According to PET-OMAD-S (machine-learned potential), V<sub>Ta</sub><sup>0</sup> in TiTaAl<sub>4</sub> (I-4m2) (24-atom cell, from the pure elements) has a formation energy of 1.24 eV. According to DFT (PBEsol), the (001) surface of Na2Li2IrO4 (C2/m) (6.0 Å film) has a maximum site-projected spin moment of 0.517 Bohr magnetons. According to r2SCAN meta-GGA, Pd<sub>2</sub>Ni(010) (Immm) (9.2 Å film) has a net magnetization of 0.54 μB/atom. At the r2SCAN meta-GGA level, C<sub>N</sub> (site 7 of 8) in Hf<sub>6</sub>ZrNbN<sub>8</sub> (P3m1) (12.5% C) shows a density of states N(E) averaged over approximately E<sub>F</sub> ± 0.4 eV of 0.242 states/eV per atom. At the r2SCAN meta-GGA level, Hf<sub>2</sub>TiO<sub>6</sub>(001) (P4<sub>2</sub>/mnm) (4.7 Å film) shows an ionization potential (IP) of 4.42 eV. According to rev-vdW-DF2, an isolated sheet of Zn<sub>2</sub>In<sub>2</sub>S<sub>5</sub> (R3m) (1 layer) (remark: doubtful) has a vacuum work function of 7.11 eV. At the DFT (PBEsol) level, Mn<sub>2</sub>Al<sub>3</sub>Si<sub>2</sub>(010) (Cm) (7.5 Å film) shows a net magnetization of 0.22 μB/atom. At the PET-MAD-S 1.6 (machine-learned potential) level, Te<sub>W</sub><sup>0</sup> (next to 6 S) in W<sub>3</sub>MoS<sub>6</sub>Te<sub>2</sub> (P-6m2) (36-atom cell, from the pure elements) (remark: doubtful: it includes the strain energy of another functional's geometry) shows a formation energy of 5.45 eV.